Compound & System & Theory & Remark & A_iso(¹²⁵Te) [MHz] & Anisotropic ¹²⁵Te hyperfine constant b (A∥ = a + 2b) [MHz] \\
\hline
gallium monoarsenide & Te–O complex (Te_As–O_As), charge +1, spin 1/2, about C1 symmetry, nucleus: Te with 4 Ga at 2.67 to 2.74 Å, part of the defect, 4.58 Å from the atom with the most spin & PBEsol on HSE06 geometries & this charge is never the stable one; the isotropic part lacks core polarization; in a test radical the isotropic part was over 25% off the all-electron value & 1.99 & -10.9 \\